Within DFT (r2SCAN), the neutral point defect C<sub>i</sub> in Al<sub>7</sub>Co<sub>3</sub>Ni<sub>4</sub> in Pm (calculated in a cell of 28 atoms) is found to have a near-Fermi-level density of states (DOS, window half-width ≈ 0.4 eV) of 0.460 states/eV per atom.
Al<sub>3</sub>NbTi<sub>2</sub> in Cmmm was studied in PET-OMat-S (machine-learned potential) (remark: without LO-TO splitting), where its ω<sub>max</sub>(Γ) equals 303 cm-1.